Simulation summary

| formula | symmetry | system | theory | remark | result |
|---|---|---|---|---|---|
| CaZrBi2 | R-3m | +2.4% uniaxial strain along [1-100] | r²SCAN | - | lowest optical phonon frequency at Γ (imaginary shown as negative) 85.89 cm-1 |
| CsRbS<sub>2</sub> | Imm2, No. 44 | - | GGA-PBEsol | without LO-TO splitting | highest optical phonon frequency at Γ 481 cm-1 |
| NaRa<sub>2</sub>O<sub>6</sub>Cl | Fm-3m, No. 225 | - | GGA-PBEsol | doubtful | directional harmonic mean hole mass ⟨1/m<sub>h</sub>*⟩⁻¹ 3.039 m_0 |
| MgAg<sub>2</sub>GeSe<sub>4</sub> | I-4, No. 82 | - | r2SCAN+D3(BJ)-ATM | - | E<sub>f</sub> -0.54 eV atom⁻¹ |